We ran HSE06 on the (11-20) facet of CdCN2 (R-3m) (12.3 Å film) and found that its surface energy is 0.45 J/m2.

We ran PBEsol on Ta4Se3S3 (Pm) and found that its bulk modulus is 100 GPa.

We ran r2SCAN on ZrCr2Al4 (I4/mmm) and found that its volume is 14.9 Å³/atom.

When neutral gold on the platinum site (next to 1 Au and 11 Pt) in Pt8Au (I4/mmm) (27-atom cell) is calculated with AM05, the density of states within about 0.4 eV of the Fermi level is 1.454 states/eV per atom.